DFT results

| formula | system | method | remark | segregation energy from the film's middle (negative if favorable) [eV per N] |
|---|---|---|---|---|
| freestanding HfO2 membrane with (100) faces and 6 cation layers, derived from the polar oIII polymorph (Pca2_1) | polar axis c, 1×2 cell, bare, doped with 2 N for O and 1 O vacancy per 51 Å² cell, dopants in the second cation layer | r2SCAN+rVV10 | this method missed its lab check; the doped film is only metastable with the dopants in the middle | -0.270 |
| vacuum-separated ZrO2 (-111) slab containing 6 cation layers and constructed from the monoclinic structure (space group P21/c) | bare, doped with 2 N for O and 1 O vacancy per 44 Å² cell, dopants in the second cation layer | LDA on r2SCAN+rVV10 geometries | the same calculation in r2SCAN+rVV10 missed its lab check | -0.153 |